First-principles data

HZO [#7], O vacancy neighboring an O vacancy, O site with Hf×2, Zr×2 at ⟨d⟩ = 2.19 Å plus O site with Hf×2, Zr×2 at ⟨d⟩ = 2.19 Å, spin moment 1 μB at q = +1, 0 μB at q = 0, metastable configuration for q = +1 by r²SCAN (remark: such energies were too low in their lab check) => vertical luminescence energy for conduction-band electron capture, initial defect charge +1 0.62 eV, vertical photoionization energy for electron emission from charge state 0 2.07 eV
β-Ga2O3 [C2/m], Pb on Ga's site, on the Ga site with 6 O neighbours at a mean 2.00 Å, net spin 0 μB at charge +1 and 1 μB at charge 0 by DD-r2SCAN (remark: one charge is never the lowest (negative U); the host also self-traps holes; such values missed their lab check) => vertical emission energy for radiative hole capture at charge state 0 2.79 eV